compound, system, theory, remark, net s spin on the atom (in its PAW sphere) [electrons], net p spin on the atom (in its PAW sphere) [electrons], net d spin on the atom (in its PAW sphere) [electrons]
amorphous InGaZnO4 of low density (5.53 g/cm³), "In atom (neighbours O at 2.09, 2.17, 2.20 and 2.21 Å; nearest metal Zn at 2.85 Å; 1.83 Å from the defect) with the most spin in its sphere at an O vacancy holding one H (charge 0; as H on metal; the missing O was bonded to 3 In and 1 Zn; nearest metals In at 1.8 Å, Zn at 2.2 Å, In at 2.5 Å, In at 2.7 Å and In at 2.8 Å)", HSE06 on r2SCAN geometries, a learned potential made the glass; it may ionize in a larger cell; this form is never the stable one in HSE06, 0.099, 0.075, 0.016